r2SCAN+D4 run on AcCl3 in P63/m, on the lattice of AcBr3 (remark: without LO-TO splitting) finished: highest-frequency Γ mode without LO–TO splitting = 216 cm⁻¹